First-principles data

r²SCAN (VASP) gives substitutional Pt on the Al site at the (111) intrinsic stacking fault in Al (aluminum) in No. 225 a Bader charge of Pt at the site nearest the fault plane of -3.2 e, a minimum Pt–Al separation for the site nearest the fault plane of 2.694 Å, a Pt off-site displacement (site nearest the fault plane) of 0.13 Å, a QTAIM charge of Pt at a site remote from the fault of -3.3 e, a minimum Pt–Al distance far from the fault plane of 2.784 Å and an off-center displacement of Pt far from the fault of 0.00 Å.
DFT (PBEsol) predicts that the P21/c monoclinic phase of Hf0.5Zr0.5O2 with La dopants at 18.8% of cation sites and charge-neutralizing O vacancies at 4.69% of sites (cell and ions relaxed to zero stress, single Hf13Zr13La6O61 SQS cell) (remark: not checked against measurements) has a theoretical band gap (counting any defect levels) of 3.6 eV.
rev-vdW-DF2 on r²SCAN+rVV10 geometries predicts that one CH4 molecule in SiO2 with an amorphous structure (most stable site in a single supercell, center 3.38 Å from the nearest unperturbed host atom, shortest guest–host distance d(H–O) = 2.82 Å) (remark: not checked against measurements; a learned potential made the glass) has an energy of solution from the gas phase (negative if energetically favourable) of -0.30 eV.
B2GP-PLYP-D3(BJ)//ωB97X-D3(BJ) predicts that the gas-phase dissociation AlCl3(PMe3) → AlCl3 + PMe3 (remark: not checked against measurements) has a BDE(0 K) of 1.66 eV.
ωB97M-V//ωB97X-D3(BJ) gives the electron-attachment-induced fragmentation of vapor-phase TiH2F into TiHF⁻ and neutral H (remark: not checked against measurements; an electronic state is unsure; a ground state's spin is unsure; spin-contaminated) a thermodynamic threshold energy at 0 K of 2.00 eV.
PBEsol on r²SCAN+rVV10 geometries predicts that a free-standing (-111) film of 6 cation layers cut from monoclinic (P21/c) ZrO2 (bare, doped with 2 La for Zr and 1 O vacancy per 44 Å² cell, dopants in the outermost cation layer) (remark: not checked against measurements) has a La solution energy with hexagonal La2O3 as reactant and monoclinic ZrO2 as product of -0.524 eV per La and a dopant-induced shift in the vacuum-level step ΔE_vac (dopant side minus far side) of -1.45 eV.
r²SCAN+rVV10 + spin-orbit coupling predicts that the intralayer Se interstitial in freestanding monolayer 2H-WSe2 under 4% biaxial tensile strain (remark: such values missed their lab check) has a trap level E_t − E_v (2+/1+) of -0.59 eV, a trap depth E_c − E_t (2+/1+) of 1.55 eV and an absolute (+2/+1) transition level (vacuum level = 0) of -5.85 eV.
RPBE//rev-vdW-DF2 gives the reaction Ru(CH2CHCH2)2(cod)(g) + 3 CH3CH2OH(g) → Ru(s) + 14/3 CH3CHCH2(g) + 3 CH3CHO(g) (cod: 1,5-cyclooctadiene) (remark: this method missed its lab check, putting depositions too far uphill) a ΔE_el for the reaction of -0.63 eV, a reaction free energy at 200 °C with each gas at 1 bar of -4.86 eV, a reaction free energy at 300 °C with each gas at 1 bar of -5.64 eV and a reaction free energy at 400 °C with each gas at 1 bar of -6.42 eV.
r²SCAN+rVV10 gives adsorbed SOCl2 on clean Pnma NiSi(010), with b the shortest cell edge (adsorbed as the whole molecule, 0.89 per square nanometre) (remark: the thin slab distorts; the surface is metastable, as it has a lower form; at best metastable, as a reacted form is lower in r2SCAN+rVV10) a deformation energy of the substrate of 0.31 eV, a molecular deformation energy on adsorption of 2.29 eV, an interaction energy of the deformed adsorbate and surface of -6.43 eV, an E_ads,nl (nonlocal dispersion part of the adsorption energy) of -0.45 eV, a ΔZPVE upon adsorption of 0.01 eV and a highest-frequency harmonic mode of the adsorbate of 847 cm-1.
CCSD(T)//ωB97X-D3(BJ) gives the abstraction reaction WOF4 + CH3 → WOF3 + CH3F in the gas phase (remark: the same calculation in ωB97M-V missed its lab check on transition metals' reaction enthalpies; strong spin-orbit coupling is left out) an enthalpy change of the reaction at 298 K of 84.1 kJ mol⁻¹.
r²SCAN with semicore states gives an O atom (bonded to 2 In and 2 Zn at 1.97 to 2.09 Å) in a-InGaZnO (In:Ga:Zn = 2:3:1) (defect-free, melt-quenched sample 1) (remark: such values missed their lab check; a learned potential made the glass) a ¹⁷O quadrupole coupling C_Q (eQV_zz/h) of 2.70 MHz.
B3LYP-D4/C-PCM predicts that the fifth transition state in the aqueous cleavage of the Ti-O bond of Ti(OH)3-OTi(OH)3 (a cluster model of TiO2) by H2PO4⁻ (3 further explicit waters, etchant at 1 mol/L, a path on which the metal first binds the new group; at this point: Ti-O breaks) has a Ti–O_LG distance (LG: leaving group) of 2.997 Å and an imaginary frequency magnitude of 55 cm-1.
a collision-limit estimate on CCSD(T)//PBE0-D3(BJ) predicts that the gas-phase reaction AlCl2(OPh) → AlCl2 + OPh (remark: not checked against measurements) has a log₁₀ of the upper-bound high-pressure-limit rate coefficient in s⁻¹ at 200 °C of -25.9, a log₁₀ of the upper-bound high-pressure-limit rate coefficient in s⁻¹ at 300 °C of -18.0 and a log₁₀ of the upper-bound high-pressure-limit rate coefficient in s⁻¹ at 400 °C of -12.5.
B2GP-PLYP-D3(BJ)//ωB97X-D3(BJ) gives the ReO2 + F⁻ channel of DEA to gaseous ReO2F (remark: not checked against measurements) a thermodynamic threshold energy at 0 K of 2.79 eV.
optB88-vdW on rev-vdW-DF2 geometries gives an ordered monolayer of the silanetriol C8H20O3Si (O-H* + R-Si(OH)3 → O-Si(OH)2R* + H2O, R = octyl) on α-Al2O3(0001) (hydroxylated, 15.3 μ-OH/nm²) (surface density 5.11 molecules per nm², 1 in each cell) (remark: not checked against measurements; the silanes aren't cross-linked) a reaction energy per molecule relative to the uncoated surface and gas-phase molecules (negative = favorable) of -0.92 eV.
harmonic transition-state theory on RPBE//rev-vdW-DF2 predicts that the reaction AlH(CH3)2Cl* + Cu* → Al(CH3)2Cl* + CuH* on Al-terminated θ-CuAl2(001) (remark: an adsorbate has partly split; the surface itself rearranges) has a log10 of the forward rate constant in s⁻¹ at 200 °C, per site at unit coverages of 8.5, a log10 of the forward rate constant in s⁻¹ at 300 °C, per site at unit coverages of 9.4 and a log10 of the forward rate constant in s⁻¹ at 400 °C, per site at unit coverages of 9.9.
scalar-relativistic MP2 gives a free pair of neutral hydrogen and cobalt atoms (lowest-lying state found, central collision (b = 0), energy in the centre-of-mass frame) (remark: not checked against measurements; less sure, as one determinant describes the pair poorly) a r_min(E = 1 eV) of 1.027 Å.
transition-state theory on RPBE with r²SCAN+rVV10's prefactor gives a single Ru adatom on bare CoSi2(111), ending in a Si-Co-Si trilayer (remark: the same calculation in r2SCAN+rVV10 missed its lab check on barriers; functionals disagree on its spin) a site-to-site jump frequency per path along the easiest direction at 25 °C of 1.2e-23 s⁻¹, a site-to-site jump frequency per path along the easiest direction at 100 °C of 1.8e-16 s⁻¹, a site-to-site jump frequency per path along the easiest direction at 250 °C of 2.8e-08 s⁻¹ and a site-to-site jump frequency per path along the easiest direction at 400 °C of 0.00099 s⁻¹.
RPBE predicts that C11b-MoSi2 (114)[1-10] STGB with interstitial F (area per solute atom of 0.81 nm²) (remark: not checked against measurements) has an E_seg,min (bulk interstitial reference in MoSi2, negative = bound) of -3.36 eV.
RPBE + defect scattering theory predicts that a missing tantalum atom in Al3Ta (tantalum trialuminide) in No. 139 (TiAl3 prototype, Pearson symbol tI8) (remark: not checked against measurements; only the initial slope, as a whole at.% may add far less; spin-orbit coupling would change it) has an isotropic average of the dilute-limit defect resistivity per at.% of 79.2 μΩ cm per at.%.
harmonic transition-state theory on rev-vdW-DF2 predicts that SiH2Cl2(a) → SiH2Cl(a) + Cl(a) on the Rh(211) facet (remark: this method missed its lab check on barriers; a bond is so stretched that an adsorbate may be little more than its pieces; it probably has a faster way to split; the saddle is mainly another motion than the bond's breaking; further bonds break past the saddle) has a log10 k_b (s⁻¹ per site, unit coverages) at 300 °C of -7.5.
HSE06 on r²SCAN geometries predicts that the metal atom (of those within 4 Å) whose 1s level changes most at an O vacancy (charge +2) in glassy Ga2O3 (remark: such values missed their lab check; a learned potential made the glass; some sites aren't minima in HSE06; some sites include a lasting rearrangement of the glass) has a magnitude of the ⁷¹Ga quadrupole coupling constant C_Q, averaged over 16 sites where the metal is Ga of 28.5 MHz, a lowest gallium-71 quadrupolar coupling magnitude C_Q across 16 sites where the atom is gallium of 9.9 MHz, a ⁷¹Ga QCC magnitude (C_Q), max. of 16 sites where the metal is Ga of 55.4 MHz, a 1σ width of the distribution of ⁷¹Ga quadrupolar coupling magnitudes C_Q over 16 sites where that atom is gallium of 13.5 MHz, a size of the quadrupole coupling C_Q of ⁷¹Ga (mean over the 12 sites where it's bonded to 4 O) of 31.4 MHz and a size of the quadrupole coupling C_Q of ⁷¹Ga (mean over the 3 sites where it's bonded to 5 O) of 17.4 MHz.
detailed balance with unit sticking on rev-vdW-DF2 predicts that Mo(CH2CHCH2)Cp(CO)2 adsorbed on Mo(110) (remark: this method missed its lab check on binding energies) has a desorption rate constant at 200 °C, log10(k/s⁻¹) of -35.8, a desorption rate constant at 300 °C, log10(k/s⁻¹) of -26.0 and a desorption rate constant at 400 °C, log10(k/s⁻¹) of -19.1.
harmonic transition-state theory on RPBE//rev-vdW-DF2 gives *CH3CH(CH2)CH3 → *CH3C(CH2)CH3 + *H on the Al/Sc-terminated Al3Sc(111) facet a log10 of the rate constant of the forward reaction in s⁻¹ at 200 °C of 7.3, a log10 of the rate constant of the forward reaction in s⁻¹ at 300 °C of 8.4, a log10 of the rate constant of the forward reaction in s⁻¹ at 400 °C of 9.1 and a log10 k_b (s⁻¹ per site, unit coverages) at 300 °C of 6.7.
PBE0-D3(BJ)//ωB97X-D3(BJ) gives dissociative electron attachment to gas-phase Si2H3 producing SiH2⁻ and SiH (parent molecule: disilenyl radical) (remark: not checked against measurements) a thermodynamic threshold energy at 0 K of 1.44 eV.
DFT (LDA) gives tetragonal (P42/nmc) HfO2 doped with 9.38 at.% Ce (cation basis) (cell and ions relaxed to zero stress, single Hf29Ce3O64 SQS cell) (remark: the same calculation in r2SCAN+rVV10 missed its lab check; functionals disagree widely) an average low-frequency dielectric constant at constant strain of 46.1, a minimum principal value of the static relative permittivity tensor at fixed strain of 21.9, a middle principal static relative permittivity at fixed strain of 50.0 and a highest principal static relative permittivity at constant strain of 66.5.
a collision-limit estimate on CCSD(T)//PBE0-D3(BJ) predicts that the gas-phase reaction AlH2(NCO) → AlH2 + NCO (remark: not checked against measurements) has a log₁₀ of the upper-bound high-pressure-limit rate coefficient in s⁻¹ at 200 °C of -39.2, a log₁₀ of the upper-bound high-pressure-limit rate coefficient in s⁻¹ at 300 °C of -29.2 and a log₁₀ of the upper-bound high-pressure-limit rate coefficient in s⁻¹ at 400 °C of -22.1.
ωB97M-V//r²SCAN+rVV10 predicts that the reaction [C5H7O2]* + Hf(MeCp)2Me2 → Me* + [C5H7O2]Hf(MeCp)2Me (Hf(MeCp)2Me2 = dimethylbis(methylcyclopentadienyl)hafnium) at a full inhibitor layer of acetylacetone (enol) (bound by Hacac + NH2* → C5H7O2* + NH3; 3.4 per nm²) on non-crystalline Si3N4 with 4.3 surface NH2 and 4.3 surface NH per square nanometer (supercell area of 1.16 nm²) (remark: not checked against measurements; from a constrained structure, not a true saddle; its edge-sharing tetrahedra may be unusually reactive; one patch of a glass that a learned potential made; the slab has a lower form) has an apparent activation energy relative to the separated reactants of 3.39 eV and an E_TS − E_IS, with the adsorbed state as initial state (IS) of 4.27 eV.
ωB97X-D3(BJ) predicts that gaseous NbF5 (name: niobium pentafluoride) has a ZPE of 0.313 eV, an ω_min (harmonic) of 96 cm-1 and a highest harmonic vibrational frequency of 749 cm-1.
rev-vdW-DF2//r²SCAN+rVV10 gives the reaction HfCl4 → HfCl4* (between the inhibitors) at a full inhibitor layer of aniline (bound by aniline + OH* → C6H6N* + H2O; 3.6 per nm²) on OH-terminated wz-CoO(0001), 5.7 bridge-bonded OH per nm², a model for cobalt's native oxide (supercell area of 1.40 nm²) (remark: not checked against measurements; a lower path may exist; the top may be a constrained point on the way into the layer; this method nearly closes the oxide's gap) an apparent activation energy relative to the separated reactants of -0.48 eV and an E_TS − E_IS, with the adsorbed state as initial state (IS) of 1.82 eV.
DFT (r2SCAN) predicts that a freestanding 0.72-nm-thick (0001)-oriented thin film of TaN (tantalum nitride) in No. 187 (5 atomic planes, both outermost planes Ta, [11-20] transport at 300 K) (remark: not checked against measurements; magnetic here, unlike the bulk, perhaps spuriously; functionals differ widely on its moments; another spin state competes) has a G_ball/W (ΔE_F = -0.2 eV) of 9.10 G₀/nm, a G_ball/W (ΔE_F = -0.1 eV) of 7.33 G₀/nm, a G_ball/W (ΔE_F = +0.1 eV) of 5.44 G₀/nm and a G_ball/W (ΔE_F = +0.2 eV) of 4.86 G₀/nm.
r²SCAN+rVV10 gives the reaction H2S(g) → SH* + H* (dissociative adsorption) at two atoms of one trimer (bare As and bare As) on clean InAs(111)B-2×2 (1.92 nm² cell) a TS distance between the S and As atoms that become bonded of 2.60 Å, a TS distance between the H and As atoms that become bonded of 1.57 Å, a R(S-H) in the transition-state geometry, bond broken of 2.15 Å and a lower-bound estimate of the transition structure's imaginary frequency of 506 cm-1.